Formula, Symmetry, Case, Theory, Remark, Result, lab value
Ti2Nb2Ru, I4/mmm, -, DFT-PBEsol, -, lowest Γ-point phonon frequency excluding acoustic modes (imaginary reported as negative) 102.8 cm⁻¹, -
MgVI4, R-3m, "+3.6% uniaxial strain along [11-20], other dimensions held", r²SCAN+rVV10, -, magnetization M 0.50 μB/atom, -
B20 PtAl, -, -, MEAM (force field), -, lowest Γ-point phonon frequency excluding acoustic modes (imaginary reported as negative) 99.05 cm⁻¹, -
K₂InI₅, "C2, no. 5", -, DFT-PBEsol, -, Debye temperature derived from elastic moduli 75.07 K, -
Li2Lu2STe3, C2, -, MACE-MPA-0 (machine-learned potential), -, lowest Γ-point phonon frequency excluding acoustic modes (imaginary reported as negative) 33.12 cm⁻¹, -
Cu₂Ga₂STe₃, "C2, no. 5", -, N12, without LO-TO splitting, maximum zone-center phonon frequency (no LO-TO splitting) 298 cm⁻¹, -
β-cristobalite SiO₂, "I4̄2d, no. 122", +1.5% shear strain between [110] and [001], DFT-HSE06, -, calculated electronic band gap 7.57 eV, "unstrained SiO2 (amorphous, fused silica): band gap = 9.0 eV (298 K)"
L12-ordered Pt₃Ni, -, +2.25% shear strain between [110] and [001], r²SCAN+rVV10, "doubtful: the run may have ended in a false, metastable or unconverged electronic or spin state", DOS within ~0.2 eV of EF 1.337 states/eV per atom; average Fermi velocity 3.185 10⁵ m/s; DOS spin polarization near EF -47.03 %; max. atomic spin moment ms 0.998 μ_B; shear stress τ 2.725 GPa, -
BaSrC₂O₆, "P2₁/m, no. 11", -, DFT-PBEsol, doubtful, hole effective mass (harmonic mean over directions) 2.721 mₑ, -
ZnSe, -, -0.5% uniaxial strain along [110], PET-OMat-S (machine-learned potential), -, energy difference ΔE with respect to the unstrained lattice 0.147 meV atom⁻¹; uniaxial stress (tension positive) -0.391 GPa, -
CdHg₃Te₄, "P4̄m2, no. 115", -, PET-MAD-S 1.6 (machine-learned potential), -, lowest Γ-point phonon frequency excluding acoustic modes (imaginary reported as negative) 14.77 cm⁻¹, -
BaCdOS, P63mc, -, PBEsol+U, -, calculated direct band gap 1.918 eV, -